Relaxed structures from a DFT study of Ir on Al's site in ScAl7N8 (Cm)

They can include metastable forms and reference structures, such as a clean host or a free molecule. Learned potentials proposed many of the starting structures, and made any amorphous part.

A periodic cell (Al27IrN32Sc4, charge +4), relaxed in r2SCAN with forces of up to 0.17 eV/Å left:
64
Lattice="-5.0116 6.3218 5.4805 5.0116 6.3218 -5.4805 -5.0257 6.3218 -5.484" pbc="T T T"
Al 0.049 10.935 -8.284
N -0.649 9.481 -7.42
Al -2.524 9.47 -7.343
Al -2.585 12.61 -7.294
N -0.503 12.626 -7.288
Al -2.684 15.816 -7.309
Al 0.023 6.311 -5.456
N 1.985 6.317 -5.465
N -3.026 9.483 -5.466
Sc -0.033 9.488 -5.489
N 2.055 9.472 -5.476
Al -4.928 9.573 -5.527
N -2.962 12.64 -5.482
Al -4.994 15.793 -5.452
N -3.032 15.804 -5.464
Al -2.444 7.867 -4.634
Al 2.395 7.901 -4.55
N -0.592 7.8 -4.486
N -5.664 8.107 -4.463
N -5.615 10.943 -4.472
Al -2.458 11.078 -4.532
N -0.588 11.159 -4.488
Al -2.488 14.213 -4.523
N -5.613 14.321 -4.487
N -5.621 17.297 -4.52
Al -4.934 11.157 -2.766
N -3.09 4.713 -2.728
Al 0.01 4.749 -2.747
N 1.928 4.749 -2.724
Ir -5.067 7.892 -2.71
N -3.141 7.922 -2.737
Al 0.004 7.879 -2.73
N 1.947 7.875 -2.716
N -3.07 11.05 -2.72
Al 0.01 11.084 -2.725
Al -4.995 14.236 -2.728
N -3.093 14.232 -2.725
N -5.706 9.516 -2.048
N -0.642 6.32 -1.933
N -0.628 12.647 -1.931
Al -2.447 3.132 -1.821
N -0.529 3.164 -1.815
Al -2.488 6.214 -1.784
N -0.524 9.47 -1.821
Al -2.412 9.557 -1.761
Al -7.483 12.645 -1.836
N -5.559 12.637 -1.81
Al -2.508 12.662 -1.841
N -3.024 6.315 0.028
Sc -0.031 6.338 0.017
Sc -5.057 9.492 0.014
N -2.993 9.481 0.006
N -8.014 12.638 -0.009
Sc -0.038 12.638 -0.02
Al -4.938 6.33 0.159
Al -2.487 11.044 0.943
Al -7.495 11.083 0.934
Al -2.483 4.701 0.964
N -5.607 7.832 0.997
Al -2.468 7.929 0.961
N -5.61 11.149 0.981
N -3.091 4.752 2.759
Al -4.976 7.892 2.758
N -3.081 7.886 2.757

A periodic cell (Al27IrN32Sc4, charge +4, atomic moments summing to 1.6 μB), relaxed in r2SCAN with forces of up to 0.20 eV/Å left:
64
Lattice="-5.0116 6.3218 5.4805 5.0116 6.3218 -5.4805 -5.0257 6.3218 -5.484" pbc="T T T"
Al 0.063 10.939 -8.276
N -0.639 9.483 -7.414
Al -2.517 9.473 -7.345
Al -2.566 12.611 -7.295
N -0.535 12.628 -7.298
Al -2.67 15.818 -7.312
Al 0.033 6.316 -5.457
N 2.004 6.32 -5.465
N -3.026 9.486 -5.468
Sc -0.008 9.496 -5.488
N 2.081 9.475 -5.477
Al -4.928 9.589 -5.529
N -2.958 12.642 -5.484
N -3.016 15.807 -5.468
Al -4.986 15.795 -5.448
Al -2.43 7.882 -4.648
Al 2.407 7.907 -4.55
N -0.579 7.81 -4.491
N -5.621 8.07 -4.477
N -5.599 10.964 -4.488
Al -2.455 11.084 -4.542
N -0.584 11.16 -4.494
Al -2.474 14.207 -4.529
N -5.604 14.329 -4.482
N -5.607 17.299 -4.513
Al -4.93 11.159 -2.784
N -3.079 4.713 -2.725
N 1.932 4.749 -2.725
Al 0.02 4.756 -2.74
Ir -5.052 7.898 -2.721
N -3.133 7.91 -2.73
Al 0.017 7.878 -2.733
N 1.959 7.88 -2.719
N -3.063 11.049 -2.725
Al 0.029 11.086 -2.738
Al -4.982 14.241 -2.728
N -3.081 14.233 -2.728
N -5.657 9.502 -2.01
N -0.636 6.326 -1.939
N -0.618 12.642 -1.945
Al -2.434 3.134 -1.83
N -0.519 3.157 -1.819
Al -2.482 6.221 -1.786
N -0.505 9.476 -1.825
Al -2.392 9.573 -1.765
Al -7.465 12.648 -1.835
N -5.542 12.636 -1.811
Al -2.499 12.663 -1.846
N -3.022 6.316 0.025
Sc -0.019 6.35 0.01
Sc -5.034 9.501 0.039
N -2.97 9.482 0
N -7.992 12.641 -0.005
Sc -0.015 12.62 -0.04
Al -4.93 6.329 0.145
Al -2.471 11.047 0.949
Al -7.479 11.084 0.941
Al -2.458 4.717 0.957
N -5.596 7.83 0.991
Al -2.457 7.924 0.957
N -5.598 11.161 0.987
N -3.068 4.752 2.757
Al -4.964 7.888 2.753
N -3.067 7.884 2.757

A periodic cell (Al27IrN32Sc4, charge -2, atomic moments summing to 1.6 μB), relaxed in r2SCAN with forces of up to 0.18 eV/Å left:
64
Lattice="-5.0116 6.3218 5.4805 5.0116 6.3218 -5.4805 -5.0257 6.3218 -5.484" pbc="T T T"
Al 0.056 10.962 -8.243
N -0.627 9.399 -7.461
Al -2.496 9.496 -7.355
Al -2.463 12.626 -7.298
N -0.647 12.157 -7.023
N -2.914 6.343 -5.487
N 1.994 6.335 -5.456
Al -4.955 9.541 -5.476
N -2.997 9.532 -5.498
N 2.036 9.529 -5.494
Sc -0.033 9.565 -5.517
N -2.995 12.668 -5.465
Al -4.974 15.81 -5.46
N -3.025 15.802 -5.471
Sc -5 6.389 -5.319
N -0.532 7.839 -4.567
Al -2.421 7.93 -4.574
N -5.647 8.122 -4.59
Al 2.546 7.96 -4.53
N -5.581 11.028 -4.529
Al -2.453 11.117 -4.524
Al -2.465 14.212 -4.529
N -5.591 14.318 -4.51
N -5.62 17.256 -4.497
N -0.587 11.165 -4.38
N -3.047 4.706 -2.761
Al 0.02 4.759 -2.79
N 1.919 4.751 -2.751
Al -0.02 7.9 -2.769
N -2.846 8.009 -2.787
Al -4.962 11.08 -2.771
Al -4.963 14.207 -2.755
N 1.89 7.897 -2.727
N -3.056 11.098 -2.712
Al 0.049 11.109 -2.659
N -3.056 14.243 -2.711
Ir -5.082 7.536 -2.493
N -0.652 6.312 -2.001
N -5.695 9.624 -1.993
Al -2.589 6.381 -1.897
Al -7.526 9.489 -1.87
Al -2.418 3.177 -1.821
N -0.509 3.192 -1.836
Al -2.408 9.519 -1.836
N -0.488 9.502 -1.8
Al -7.443 12.653 -1.831
N -5.53 12.653 -1.848
Al -2.461 12.667 -1.81
N -0.58 12.667 -1.835
Sc -0.032 6.349 -0.069
Sc -5.018 9.375 -0.128
N -2.995 6.33 0.028
N -2.936 9.487 -0.017
Al -4.964 12.637 -0.007
Al -4.949 6.312 0.106
Al -2.44 4.744 0.946
Al -2.447 7.93 0.934
Al -2.471 11.047 0.931
Al -7.434 11.078 0.912
N -5.559 11.117 0.917
N -5.61 7.792 1.054
N -3.066 7.896 2.748
N -3.07 4.783 2.753
Al -4.974 7.893 2.79

A periodic cell (Al27IrN32Sc4, charge -4), relaxed in r2SCAN with forces of up to 0.41 eV/Å left:
64
Lattice="-5.0116 6.3218 5.4805 5.0116 6.3218 -5.4805 -5.0257 6.3218 -5.484" pbc="T T T"
Al 0.058 10.973 -8.264
N -0.624 9.34 -7.521
Al -2.473 9.527 -7.375
Al -2.516 15.758 -7.367
Al -2.324 12.71 -7.325
N -0.634 11.867 -6.884
Sc -0.044 9.683 -5.587
N -2.906 6.348 -5.486
N 1.989 6.328 -5.462
Al -4.966 9.528 -5.459
N 2.031 9.549 -5.51
N -2.996 9.552 -5.512
N -2.984 12.685 -5.47
Al -4.959 15.796 -5.463
N -3.013 15.797 -5.469
Sc -5.001 6.388 -5.231
N -0.514 7.888 -4.661
Al -2.392 7.953 -4.603
N -5.689 8.117 -4.583
Al 2.504 7.964 -4.51
N -5.578 11.03 -4.533
Al -2.432 11.145 -4.528
Al -2.452 14.206 -4.526
N -5.576 14.289 -4.536
N -5.63 17.22 -4.511
N -0.584 11.201 -4.317
N -3.036 4.683 -2.789
Al 0.031 4.776 -2.8
N 1.926 4.778 -2.759
Al -0.161 7.93 -2.804
N 1.749 7.938 -2.764
N -2.672 8.032 -2.813
Al -4.965 11.057 -2.775
Al -4.953 14.171 -2.777
N -3.06 11.106 -2.709
N -3.05 14.23 -2.705
Al 0.064 11.123 -2.625
Ir -5.229 7.466 -2.335
N -0.688 6.292 -2.019
N -5.701 9.615 -1.998
Al -2.673 6.403 -1.916
N -5.529 12.629 -1.866
Al -2.413 3.18 -1.827
N -0.501 3.203 -1.826
Al -2.404 9.529 -1.831
N -0.494 9.545 -1.767
Al -7.437 12.651 -1.827
Al -2.441 12.666 -1.799
N -0.563 12.677 -1.781
Sc -0.012 6.332 -0.12
Sc -5.031 9.316 -0.135
N -2.978 6.333 0.047
N -2.943 9.482 -0.011
Al -4.959 12.652 -0.025
Al -4.96 6.38 0.056
Al -2.442 4.751 0.948
Al -2.436 7.925 0.931
Al -2.474 11.047 0.933
Al -7.415 11.077 0.901
N -5.547 11.124 0.897
N -5.615 7.799 1.13
N -3.056 4.786 2.764
Al -4.963 7.893 2.831
N -3.058 7.899 2.756

A periodic cell (Al27IrN32Sc4, charge -3, atomic moments summing to 0.7 μB), relaxed in r2SCAN with forces of up to 0.34 eV/Å left:
64
Lattice="-5.0116 6.3218 5.4805 5.0116 6.3218 -5.4805 -5.0257 6.3218 -5.484" pbc="T T T"
Al 0.026 11.031 -8.185
N -0.62 9.409 -7.479
Al -2.487 9.49 -7.368
Al -2.438 12.629 -7.287
Al -2.645 15.785 -7.326
N -0.63 12.335 -7.099
N 1.911 6.305 -5.46
N -2.936 9.543 -5.518
N 1.928 9.537 -5.492
Sc -0.134 9.555 -5.505
N -2.977 12.667 -5.436
Al -5.007 15.838 -5.414
N -3.074 15.797 -5.428
Sc -4.97 6.458 -5.262
Al -4.944 9.479 -5.34
N -0.539 7.809 -4.56
Al -2.471 7.902 -4.54
Al 2.348 7.934 -4.511
N -5.635 11.014 -4.517
Al -2.453 11.12 -4.504
Al -2.464 14.219 -4.514
N -5.607 14.319 -4.499
N -5.614 17.325 -4.467
N -0.599 11.185 -4.364
Ir -4.529 8.202 -2.982
Al 0.047 4.699 -2.758
Al -4.966 10.963 -2.777
N -3.06 4.701 -2.73
N 1.932 4.739 -2.745
N -2.516 7.872 -2.652
Al -0.136 7.864 -2.721
N 1.811 7.855 -2.681
N -3.042 11.111 -2.69
Al -4.968 14.195 -2.744
N -3.059 14.238 -2.699
Al 0.018 11.13 -2.636
N -5.854 9.577 -1.96
N -0.582 6.216 -1.925
N -5.533 12.612 -1.87
Al -2.436 3.159 -1.783
N -0.515 3.155 -1.787
Al -2.48 6.259 -1.806
Al -2.416 9.519 -1.805
N -0.483 9.531 -1.76
Al -7.442 12.621 -1.84
Al -2.473 12.672 -1.779
N -0.591 12.687 -1.804
Sc -5.004 9.386 -0.157
N -3.03 6.32 0.041
Sc 0.003 6.326 -0.01
N -2.912 9.499 0.023
N -7.875 12.624 -0.024
Al -5.026 12.602 -0.009
Al -4.994 6.296 0.063
N -0.876 1.77 0.887
Al -2.458 7.92 0.943
Al -7.448 11.057 0.933
N -5.572 11.075 0.949
Al -2.471 11.071 0.947
Al -2.49 4.718 0.961
N -5.597 7.81 1.023
N -3.118 4.776 2.756
Al -4.982 7.889 2.793
N -3.07 7.882 2.755

A periodic cell (Al27IrN32Sc4, charge -1, atomic moments summing to 0.7 μB), relaxed in r2SCAN with forces of up to 0.23 eV/Å left:
64
Lattice="-5.0116 6.3218 5.4805 5.0116 6.3218 -5.4805 -5.0257 6.3218 -5.484" pbc="T T T"
Al 0.042 10.966 -8.237
N -0.64 9.419 -7.445
Al -2.508 9.473 -7.347
Al -2.462 12.557 -7.264
N -0.587 12.263 -7.082
N -2.933 6.334 -5.484
Al 0.024 6.316 -5.477
N 1.976 6.337 -5.456
N -3.003 9.517 -5.481
Sc -0.056 9.537 -5.499
N 2.014 9.526 -5.492
Al -4.957 9.572 -5.504
N -2.991 12.649 -5.46
Al -4.996 15.81 -5.458
N -3.043 15.801 -5.472
Sc -5.018 6.388 -5.349
Al -2.46 7.903 -4.553
Al 2.547 7.96 -4.572
N -5.649 8.151 -4.643
N -0.563 7.825 -4.51
N -5.597 11.042 -4.536
Al -2.461 11.102 -4.515
Al -2.471 14.208 -4.53
N -5.606 14.325 -4.499
N -5.627 17.267 -4.496
N -0.598 11.159 -4.403
N -3.063 4.712 -2.754
Al 0.016 4.747 -2.793
Al 0.056 7.881 -2.754
Al -4.968 11.123 -2.782
N 1.916 4.733 -2.741
N -3.022 7.914 -2.735
N 2.026 7.867 -2.711
N -3.066 11.075 -2.713
Al 0.022 11.101 -2.673
Al -4.976 14.225 -2.747
N -3.069 14.24 -2.716
Ir -5.14 7.702 -2.579
N -0.629 6.317 -1.995
N -5.711 9.693 -1.993
Al -2.533 6.316 -1.858
Al -7.537 9.527 -1.851
N -0.603 12.657 -1.851
Al -2.436 3.171 -1.823
N -0.525 3.193 -1.848
Al -2.444 9.49 -1.828
N -0.509 9.464 -1.82
Al -7.46 12.654 -1.829
N -5.544 12.675 -1.839
Al -2.481 12.658 -1.815
Sc -0.029 6.363 -0.05
Sc -5.029 9.391 -0.123
N -3.013 6.331 0.019
N -2.948 9.483 -0.014
Al -4.961 6.306 0.103
Al -2.458 4.743 0.945
Al -2.462 7.928 0.941
Al -2.478 11.047 0.932
Al -7.45 11.074 0.917
N -5.574 11.117 0.923
N -5.617 7.791 1.036
N -3.097 4.782 2.751
Al -4.991 7.889 2.778
N -3.084 7.889 2.751

A periodic cell (Al27IrN32Sc4, charge -1, atomic moments summing to 2.4 μB), relaxed in r2SCAN with forces of up to 0.22 eV/Å left:
64
Lattice="-5.0116 6.3218 5.4805 5.0116 6.3218 -5.4805 -5.0257 6.3218 -5.484" pbc="T T T"
Al 0.02 11.003 -8.22
N -0.647 9.443 -7.432
Al -2.523 9.481 -7.34
Al -2.492 12.618 -7.295
Al -2.585 15.819 -7.333
N -0.634 12.392 -7.162
N -2.93 6.33 -5.489
N 1.97 6.319 -5.462
Al -4.993 9.521 -5.477
N -3.032 9.489 -5.476
Sc -0.034 9.522 -5.497
N 2.025 9.516 -5.496
N -2.987 12.648 -5.458
N -3.059 15.803 -5.456
Sc -5.02 6.373 -5.398
Al -4.996 15.82 -5.442
Al -2.411 7.894 -4.576
N -5.703 8.077 -4.599
N -0.529 7.813 -4.54
Al 2.493 7.939 -4.536
N -5.608 11.006 -4.519
Al -2.481 11.085 -4.524
Al -2.48 14.212 -4.532
N -5.614 14.326 -4.498
N -5.622 17.294 -4.486
N -0.61 11.154 -4.434
Al 0.026 4.738 -2.771
Al -4.995 11.08 -2.76
N -3.076 4.726 -2.739
N 1.918 4.737 -2.739
N -2.752 7.942 -2.748
Al -0.004 7.884 -2.746
N 1.909 7.878 -2.713
N -3.084 11.06 -2.71
Al 0.025 11.107 -2.697
Al -4.988 14.233 -2.744
N -3.081 14.237 -2.717
Ir -4.858 7.812 -2.624
N -0.599 6.291 -1.958
Al -2.482 6.312 -1.85
N -5.767 9.639 -1.945
N -0.619 12.659 -1.885
Al -2.444 3.166 -1.826
N -0.534 3.17 -1.84
Al -2.39 9.513 -1.813
N -0.479 9.503 -1.803
Al -7.463 12.649 -1.836
N -5.549 12.662 -1.843
Al -2.5 12.653 -1.821
Sc -5.021 9.426 -0.091
N -3.027 6.327 0.01
Sc -0.017 6.343 -0.02
N -2.935 9.489 -0.009
Al -4.979 12.624 -0.001
Al -4.99 6.304 0.065
Al -2.467 4.735 0.944
Al -2.467 7.925 0.938
Al -2.475 11.05 0.94
Al -7.464 11.072 0.925
N -5.587 11.124 0.947
N -5.617 7.798 1.005
N -3.098 4.785 2.743
N -3.087 7.89 2.748
Al -4.996 7.886 2.758

A periodic cell (Al27IrN32Sc4, charge +1, atomic moments summing to 0.8 μB), relaxed in r2SCAN with forces of up to 0.13 eV/Å left:
64
Lattice="-5.0116 6.3218 5.4805 5.0116 6.3218 -5.4805 -5.0257 6.3218 -5.484" pbc="T T T"
Al 0.052 10.955 -8.228
N -0.647 9.448 -7.419
Al -2.522 9.47 -7.332
Al -2.486 12.576 -7.266
Al -2.591 15.842 -7.319
N -0.54 12.44 -7.17
Sc -5.031 6.35 -5.46
N -2.963 6.323 -5.48
Al 0.022 6.318 -5.459
N 1.979 6.333 -5.457
N -3.02 9.495 -5.464
Sc -0.048 9.499 -5.479
N 2.024 9.506 -5.485
Al -4.951 9.567 -5.497
N -2.977 12.645 -5.463
N -3.043 15.806 -5.467
Al -5 15.812 -5.445
Al -2.471 7.887 -4.556
Al 2.491 7.943 -4.566
N -5.652 8.115 -4.569
N -0.586 7.806 -4.483
N -5.604 11.011 -4.516
Al -2.471 11.089 -4.522
Al -2.475 14.21 -4.531
N -5.613 14.335 -4.484
N -5.612 17.306 -4.489
N -0.602 11.151 -4.445
Al 0.016 4.748 -2.752
Al -4.963 11.117 -2.779
N -3.07 4.709 -2.733
N 1.922 4.74 -2.724
Ir -5.168 7.821 -2.659
N -3.088 7.884 -2.712
Al 0.041 7.872 -2.733
N 2.01 7.869 -2.709
N -3.075 11.051 -2.713
Al 0.013 11.086 -2.704
Al -4.986 14.231 -2.733
N -3.079 14.233 -2.721
N -0.634 6.317 -1.958
N -5.718 9.61 -1.995
N -0.625 12.651 -1.904
Al -2.442 3.152 -1.82
N -0.528 3.168 -1.826
Al -2.514 6.281 -1.822
Al -2.442 9.495 -1.807
N -0.519 9.464 -1.816
Al -7.47 12.65 -1.828
N -5.55 12.649 -1.821
Al -2.507 12.65 -1.83
N -3.018 6.325 0.032
Sc -0.025 6.359 -0.013
Sc -5.027 9.47 -0.033
N -2.959 9.489 0.003
Al -4.944 6.295 0.122
Al -7.477 11.075 0.937
Al -2.475 11.054 0.948
Al -2.463 4.73 0.952
N -5.601 7.813 0.995
Al -2.465 7.926 0.956
N -5.593 11.138 0.964
N -3.1 4.772 2.756
Al -4.987 7.89 2.758
N -3.085 7.886 2.76

A periodic cell (Al27IrN32Sc4, charge +3, atomic moments summing to 0.8 μB), relaxed in r2SCAN with forces of up to 0.18 eV/Å left:
64
Lattice="-5.0116 6.3218 5.4805 5.0116 6.3218 -5.4805 -5.0257 6.3218 -5.484" pbc="T T T"
Al 0.053 10.947 -8.266
N -0.645 9.477 -7.415
Al -2.522 9.472 -7.334
Al -2.554 12.605 -7.284
N -0.528 12.59 -7.267
Al -2.653 15.823 -7.307
Al 0.025 6.315 -5.451
N 1.985 6.321 -5.461
N -3.025 9.484 -5.462
Sc -0.025 9.49 -5.483
N 2.057 9.479 -5.474
Al -4.933 9.57 -5.51
N -2.965 12.643 -5.473
N -3.033 15.806 -5.461
Al -4.994 15.799 -5.447
Al -2.449 7.876 -4.606
N -0.587 7.805 -4.483
Al 2.426 7.91 -4.549
N -5.652 8.079 -4.489
N -5.604 10.965 -4.482
Al -2.461 11.082 -4.533
N -0.589 11.158 -4.484
Al -2.479 14.212 -4.522
N -5.609 14.327 -4.482
N -5.613 17.303 -4.509
Al -4.938 11.141 -2.768
N -3.083 4.713 -2.723
N 1.928 4.748 -2.72
Al 0.014 4.752 -2.735
Ir -5.091 7.885 -2.7
N -3.115 7.909 -2.726
Al 0.016 7.876 -2.728
N 1.961 7.875 -2.71
N -3.068 11.048 -2.718
Al 0.018 11.084 -2.727
Al -4.987 14.238 -2.727
N -3.084 14.233 -2.719
N -5.701 9.527 -2.004
N -0.64 6.323 -1.935
N -0.625 12.646 -1.931
Al -2.44 3.14 -1.818
N -0.524 3.159 -1.812
Al -2.496 6.244 -1.797
Al -2.414 9.537 -1.778
N -0.516 9.473 -1.82
Al -7.472 12.646 -1.832
N -5.55 12.639 -1.81
Al -2.506 12.655 -1.838
N -3.023 6.318 0.03
Sc -0.026 6.343 0.012
Sc -5.034 9.499 0.024
N -2.973 9.484 0.006
N -7.994 12.639 -0.004
Sc -0.016 12.635 -0.022
Al -4.938 6.324 0.142
Al -2.478 11.049 0.949
Al -7.487 11.08 0.944
Al -2.467 4.714 0.959
N -5.599 7.83 0.994
Al -2.462 7.925 0.961
N -5.604 11.152 0.989
N -3.085 4.756 2.759
Al -4.974 7.891 2.759
N -3.076 7.886 2.761

A periodic cell (Al27IrN32Sc4, charge -2, atomic moments summing to 1.6 μB), relaxed in r2SCAN with forces of up to 0.23 eV/Å left:
64
Lattice="-5.0116 6.3218 5.4805 5.0116 6.3218 -5.4805 -5.0257 6.3218 -5.484" pbc="T T T"
Al 0.029 11.023 -8.168
N -0.638 9.458 -7.399
Al -2.514 9.462 -7.314
Al -2.438 12.637 -7.311
N -0.536 12.638 -7.304
Sc 0.026 9.307 -5.47
Al -4.984 9.487 -5.453
N -3.06 9.482 -5.479
N 2.119 9.484 -5.474
N -2.91 12.635 -5.477
Al -4.986 15.788 -5.452
N -3.061 15.792 -5.48
Ir 0.508 6.309 -5.388
Sc -4.985 12.638 -5.438
Al -2.431 11.039 -4.559
N -0.551 11.095 -4.553
Al -2.431 14.234 -4.563
Al -2.571 7.851 -4.533
Al 2.618 7.941 -4.519
N -5.598 10.965 -4.498
N -5.597 14.31 -4.496
N -0.759 7.826 -4.381
N -5.534 8.035 -4.444
N -5.537 17.239 -4.443
N -3.057 11.033 -2.75
Al 0.049 11.052 -2.783
N -3.057 14.24 -2.754
N -3.099 4.725 -2.673
N 1.947 4.741 -2.714
Al 0.016 4.773 -2.725
Al -4.983 7.931 -2.688
N -3.099 7.906 -2.674
Al 0.017 7.858 -2.725
N 1.947 7.889 -2.715
Al -4.99 11.063 -2.72
Al -4.989 14.214 -2.718
N -0.571 12.637 -2.065
N -5.643 12.638 -1.976
N -0.611 6.316 -1.87
N -5.648 9.496 -1.918
Al -2.458 12.637 -1.901
N -0.515 3.144 -1.816
Al -2.425 3.155 -1.822
Al -2.498 6.315 -1.818
Al -7.525 9.489 -1.833
Al -2.422 9.474 -1.822
N -0.514 9.487 -1.816
Al -7.496 12.637 -1.808
Al -4.979 6.316 0.022
N -3.027 6.316 0.031
N -2.892 9.468 0.006
Sc -4.986 9.649 0.013
N -8.101 12.638 -0.016
N -2.442 12.64 -0.019
Sc -0.175 12.636 -0.031
Al -2.451 4.725 0.948
N -5.563 7.858 0.928
Al -2.45 7.905 0.947
Al -7.587 11.101 0.947
Al -2.398 11.014 0.96
N -5.775 11.125 1.102
N -3.076 4.731 2.744
Al -4.962 7.9 2.697
N -3.076 7.9 2.743

A periodic cell (Al27IrN32Sc4, charge -2), relaxed in r2SCAN with forces of up to 0.26 eV/Å left:
64
Lattice="-5.0116 6.3218 5.4805 5.0116 6.3218 -5.4805 -5.0257 6.3218 -5.484" pbc="T T T"
Al 0.025 11.028 -8.164
N -0.62 9.449 -7.397
Al -2.497 9.443 -7.298
Al -2.429 12.637 -7.272
N -0.531 12.638 -7.293
Sc 0.004 9.278 -5.464
Al -4.978 9.456 -5.477
N -3.042 9.453 -5.466
N 2.09 9.457 -5.469
N -2.922 12.637 -5.451
Al -4.977 15.818 -5.476
N -3.041 15.822 -5.467
Sc -5.006 12.637 -5.385
Ir 0.563 6.316 -5.114
Al -2.434 11.031 -4.564
N -0.551 11.079 -4.571
Al -2.434 14.243 -4.564
Al -2.584 7.822 -4.528
Al 2.601 7.925 -4.473
N -5.603 10.905 -4.539
N -5.603 14.369 -4.539
N -0.766 7.749 -4.358
N -5.549 8.01 -4.449
N -5.549 17.264 -4.449
N -3.062 11.024 -2.765
Al 0.051 11.044 -2.798
Al -4.996 11.051 -2.77
Al -4.996 14.223 -2.769
N -3.063 14.249 -2.765
N -3.103 4.731 -2.67
N 1.984 4.725 -2.652
Al 0.057 4.813 -2.708
Al 0.057 7.818 -2.709
Al -4.986 7.925 -2.684
N -3.103 7.9 -2.67
N 1.985 7.906 -2.652
N -5.66 12.637 -2.179
N -0.577 12.637 -2.099
Al -2.461 12.637 -1.957
N -5.631 9.504 -1.917
Al -7.466 12.638 -1.859
N -0.517 3.147 -1.835
Al -2.43 3.154 -1.822
Al -2.491 6.315 -1.805
N -0.607 6.316 -1.818
Al -7.507 9.51 -1.818
Al -2.429 9.476 -1.821
N -0.515 9.484 -1.834
N -8.104 12.638 -0.054
N -2.499 12.637 -0.087
Sc -0.182 12.637 -0.062
Al -4.971 6.315 0.024
N -3.023 6.316 0.043
N -2.923 9.496 0.012
Sc -5.01 9.674 0.017
Al -2.452 4.707 0.943
N -5.563 7.873 0.91
Al -2.452 7.924 0.943
Al -2.41 11.028 1.008
Al -7.595 11.131 0.952
N -5.777 11.205 1.122
N -3.081 4.718 2.735
Al -4.961 7.908 2.683
N -3.081 7.913 2.735

A periodic cell (Al27IrN32Sc4, charge -3, atomic moments summing to 0.7 μB), relaxed in r2SCAN with forces of up to 0.24 eV/Å left:
64
Lattice="-5.0116 6.3218 5.4805 5.0116 6.3218 -5.4805 -5.0257 6.3218 -5.484" pbc="T T T"
Al 0.001 11.045 -8.153
N -0.633 9.463 -7.385
Al -2.506 9.469 -7.285
Al -2.437 12.658 -7.272
N -0.542 12.66 -7.278
Sc 0.026 9.272 -5.457
Al -5.007 9.482 -5.462
N -3.077 9.482 -5.461
N 2.114 9.498 -5.468
Al -5.007 15.84 -5.464
N -3.076 15.835 -5.462
Sc -5.003 12.66 -5.394
N -2.921 12.66 -5.444
Ir 0.538 6.335 -5.111
Al -2.434 11.046 -4.563
N -0.553 11.097 -4.566
Al -2.434 14.273 -4.561
Al -2.609 7.857 -4.518
Al 2.554 7.918 -4.502
N -5.603 10.946 -4.52
N -5.601 14.375 -4.521
N -5.567 8.04 -4.431
N -5.568 17.28 -4.43
N -0.811 7.835 -4.337
N -3.066 11.046 -2.763
Al 0.044 11.063 -2.794
N -3.062 14.273 -2.758
N -3.128 4.755 -2.654
Al 0.052 4.846 -2.729
Al 0.053 7.832 -2.728
N -3.127 7.924 -2.654
Al -5.01 7.953 -2.674
Al -5 11.079 -2.745
Al -4.998 14.239 -2.747
N 1.98 4.745 -2.642
N 1.981 7.928 -2.644
N -5.674 12.66 -2.155
N -0.573 12.66 -2.104
N -5.648 9.532 -1.904
Al -2.46 12.658 -1.941
Al -2.428 3.185 -1.816
N -0.518 3.17 -1.824
Al -2.505 6.338 -1.799
N -0.622 6.339 -1.817
Al -7.522 9.529 -1.807
Al -2.427 9.495 -1.817
N -0.519 9.506 -1.826
Al -7.481 12.661 -1.838
N -2.448 12.659 -0.094
Al -4.981 6.338 0.038
N -2.895 9.496 0.011
Sc -4.982 9.729 0.023
N -8.122 12.66 -0.037
Sc -0.221 12.659 -0.048
N -3.031 6.34 0.053
N -5.564 7.901 0.914
Al -2.451 4.734 0.952
Al -2.448 7.943 0.955
Al -7.624 11.139 0.962
Al -2.461 11.079 0.979
N -5.827 11.16 1.144
N -3.087 4.742 2.743
Al -4.967 7.935 2.687
N -3.087 7.937 2.744

A periodic cell (Al27IrN32Sc4, charge -4), relaxed in r2SCAN with forces of up to 0.27 eV/Å left:
64
Lattice="-5.0116 6.3218 5.4805 5.0116 6.3218 -5.4805 -5.0257 6.3218 -5.484" pbc="T T T"
Al -0.007 11.017 -8.159
N -0.625 9.434 -7.385
Al -2.497 9.445 -7.287
Al -2.423 12.638 -7.28
N -0.532 12.638 -7.281
Sc 0.076 9.215 -5.466
Al -5.019 9.46 -5.467
N -3.09 9.466 -5.472
N 2.164 9.503 -5.489
Al -5.02 15.814 -5.467
N -3.09 15.809 -5.472
Sc -4.978 12.637 -5.411
N -2.899 12.637 -5.447
Ir 0.544 6.313 -5.04
Al -2.414 11.014 -4.574
N -0.535 11.068 -4.578
Al -2.414 14.261 -4.574
Al -2.627 7.844 -4.526
Al 2.509 7.876 -4.545
N -5.581 10.938 -4.516
N -5.581 14.336 -4.517
N -5.572 8.021 -4.431
N -5.572 17.254 -4.431
N -0.847 7.866 -4.335
Al 0.081 4.849 -2.774
Al 0.081 7.782 -2.774
N -3.046 11.02 -2.772
Al 0.059 11.033 -2.806
N -3.046 14.255 -2.771
N -3.137 4.734 -2.657
Al -5.018 7.936 -2.679
N -3.136 7.898 -2.658
Al -4.98 11.063 -2.738
Al -4.981 14.212 -2.739
N 2.008 4.72 -2.634
N 2.007 7.912 -2.635
N -5.657 12.637 -2.14
N -0.549 12.637 -2.127
Al -2.435 12.638 -1.958
N -5.636 9.519 -1.904
Al -2.404 3.172 -1.832
N -0.498 3.152 -1.837
Al -2.507 6.315 -1.807
N -0.627 6.315 -1.824
Al -7.508 9.508 -1.806
Al -2.402 9.459 -1.832
N -0.497 9.478 -1.837
Al -7.467 12.637 -1.833
N -2.406 12.638 -0.132
Sc -0.247 12.637 -0.054
Al -4.973 6.315 0.034
N -2.846 9.449 -0.009
Sc -4.935 9.738 0.015
N -8.126 12.638 -0.043
N -3.023 6.315 0.051
Al -2.428 4.718 0.949
N -5.547 7.884 0.903
Al -2.428 7.913 0.948
Al -2.503 11.076 0.935
Al -7.64 11.11 0.954
N -5.861 11.087 1.146
N -3.071 4.721 2.738
Al -4.953 7.919 2.675
N -3.071 7.91 2.738
